Calculated properties

[r2SCAN] BaPdO₃ in C2/m, (1 0 0) surface, 19.5 Å thick film: theoretical smallest direct gap = 1.959 eV
[PBEsol] Ti₅IrGa₂ in I4/mmm: density of states within about 0.4 eV of the Fermi level = 0.826 states/eV per atom
[PBEsol] MnFe₂Co₃ in Cmmm, (0 1 0) surface, 4.0 Å thick film: mean distance to the nearest neighbour = 2.351 Å, distance between the film's outermost nuclei = 2.196 Å, shortest distance between two atoms = 2.282 Å
[SevenNet-l3i5 (machine-learned potential)] MgIn₂ in C2/c (remark: doubtful): shear modulus (Hill average) = 1.53 GPa, Young's modulus (Hill average) = 4.53 GPa, Poisson's ratio (Hill average) = 0.478, longitudinal speed of sound in a polycrystal = 2.546 km/s, transverse speed of sound in a polycrystal = 0.521 km/s, elastic Debye temperature = 60.74 K
[MS-PBEl] ScTiGe in P4/nmm: density of states within about 0.4 eV of the Fermi level = 0.806 states/eV per atom
[r2SCAN] Ca₂Pt₃CuGa₄ in P4̄m2: density of states within about 0.4 eV of the Fermi level = 0.462 states/eV per atom
[PBEsol] Ca₂RhPd₃Ge₄ in P4̄m2, neutral vacancy on the Rh sublattice, supercell size: 40 atoms: density of states within about 0.4 eV of the Fermi level = 0.464 states/eV per atom
[r2SCAN] TbCuSi in P6₃/mmc, neutral Si-on-Cu antisite defect, supercell size: 24 atoms: density of states within about 0.4 eV of the Fermi level = 0.563 states/eV per atom, spin polarisation near the Fermi level = -18.10 %, net spin moment of the cell = 49.26 μB, largest spin moment on one atom = 5.898 μB